First-principles data

Compound; Space group; Case; Theory; Remark; E_vac − E_CBM [eV]
tetragonal YNbO4; I41/a; (101) surface, 9.3 Å film; HSE12s; -; 1.29
rhombohedral Sn₃S₄Se₂; R3; nanosheet, 3 layers; rVV10; doubtful; 5.36
CaO₂; -; thin (001)-oriented layer, about 14 Å thick, with Mg for the outermost Ca; r²SCAN; -; 3.25
ZnWO₄; -; thin (001)-oriented layer, about 8 Å thick ({101} on the underlying tetragonal axes), with Se for the outermost O; HSE; -; 5.60
In7GaSe8; R3m; sheet, 2 layers; r2SCAN+rVV10; doubtful; 4.47
ZrTi₂Se₆; -; nanosheet; HSE; -; 5.17
BaHOCl; Pnma; (010) surface, 4.8 Å film; HSE; -; 1.15
rhombohedral HgZn₃S₃Se; R3m; (112̄0)-oriented surface, 3.9 Å film; HSE; -; 3.38